First-principles data

compound	system	theory	result
gaseous OsF⁻	quintet, anion of: osmium monofluoride	ωB97X-D3(BJ)	interatomic distance d(Os-F) 2.007 Å
gaseous OsF4⁻	quartet, anion of: osmium tetrafluoride	ωB97X-D3(BJ)	centre-to-ligand Os–F distance 1.910 Å; smallest angle between two Os–F bonds at the same Os atom 90 degrees; widest F–Os–F angle 180 degrees